* gaseous WF5(NiPr2), name: (diisopropylamido)pentafluorotungsten: ωB97M-V//ωB97X-D3(BJ) W 5d component of the MO hosting the attached electron after geometry relaxation of the anion 70 %, F 2p component of the MO hosting the attached electron after geometry relaxation of the anion 21 %, proportion of the additional electron's orbital in the relaxed negative ion not described by the free atoms' occupied shells 5 %, RMS radius of the excess-electron orbital in the relaxed anion 1.4 Å